We ran HSE06-D3(BJ)//r²SCAN+rVV10 on the ligand transfer F* + SiFCl3 → Cl* + SiF2Cl2, which hands Cl to a top La atom (originally bonded to 9 F) on LaF3(0001) slab (surface area of 1.33 nm² per cell) (remark: not checked against measurements) and found that its energy of the most strongly bound state found (relative to the separated reactants) is -1.50 eV.
We ran ωB97M-V//r²SCAN+rVV10 on the ligand transfer F* + SiHCl(CH3)2 → Cl* + SiHF(CH3)2, which hands Cl to a top Ga atom (originally bonded to 5 F) on GaF3(01-12) at its fivefold site (surface area of 2.01 nm² per cell) (remark: not checked against measurements) and found that its energy of the most strongly bound state found (relative to the separated reactants) is -2.06 eV.
When the ligand transfer F* + SiHCl(CH3)2 → Cl* + SiHF(CH3)2, which hands Cl to the added Zn atom (originally bonded to 5 F) on ZnF2(110) slab with one more ZnF2 unit (surface area of 1.65 nm² per cell) is calculated with ωB97M-V//r²SCAN+rVV10 (remark: not checked against measurements), the energy of the most strongly bound state found (relative to the separated reactants) is -1.69 eV.
When the ligand transfer F* + Ga(NMe2)3 → NMe2* + GaF(NMe2)2, which hands NMe2 to a top Zr atom (originally bonded to 6 F) on (-111)-oriented β-ZrF4 surface (surface area of 1.80 nm² per cell) is calculated with RPBE//r²SCAN+rVV10 (remark: not checked against measurements), the energy of the most strongly bound state found (relative to the separated reactants) is 0.09 eV and the reaction energy (from the most strongly bound state found to the separated products) is 0.12 eV.
We ran ωB97M-V//r²SCAN+rVV10 on the ligand transfer F* + Sn(acac)2 → acac* + SnF(acac), which hands acac to a top Hf atom (originally bonded to 6 F) on HfF4(100) slab (surface area of 1.52 nm² per cell) (remark: not checked against measurements) and found that its energy of the most strongly bound state found (relative to the separated reactants) is -3.27 eV and its reaction energy (from the most strongly bound state found to the separated products) is 1.86 eV.
We ran HSE06-D3(BJ)//r²SCAN+rVV10 on the ligand transfer F* + SiBr(CH3)3 → Br* + SiF(CH3)3, which hands Br to a top Zn atom (originally bonded to 4 F and 1 O) on fluorinated w-ZnO(10-10) (11.9 F/nm²) (surface area of 1.34 nm² per cell) (remark: not checked against measurements; the surface is metastable, as it has a lower form) and found that its energy of the most strongly bound state found (relative to the separated reactants) is -1.99 eV and its reaction energy (from the most strongly bound state found to the separated products) is 0.76 eV.